DFT results

Q: What does r2SCAN+rVV10 give for V4S9Br4 (P4/nmm, No. 129) (T/K = 300)?
A: The κL along a in a single 100 nm grain is 1.6 W m-1 K-1, the b-axis lattice thermal conductivity of a single 100 nm grain is 1.6 W m-1 K-1 and the single-grain lattice thermal conductivity κl (c axis, 100 nm grain) is 0.46 W m-1 K-1.